Calculated properties

We ran transition-state theory on optB88-vdW//r²SCAN+rVV10 on the reaction Si2Cl6 → Si2Cl5* + Cl* on clean W(110) (1.13 nm² cell, gas at 10 Pa) (remark: r2SCAN+rVV10 missed its lab check on sticking probabilities; a lower, reacted state exists; with estimated vibrations) and found that its log10 k_fwd (k_fwd in s⁻¹, adsorbed reactant) at 250 °C is 10.5.